{"formula": "L12 CrPt3 (111) surface", "case": "4.5 Å film", "xc": "r2SCAN+SOC", "density of states within about 0.2 eV of the Fermi energy [states/eV per atom]": 1.369, "highest spin moment of any atom [μB]": 3.360, "magnitude of the largest atomic orbital magnetic moment [μB]": 0.103}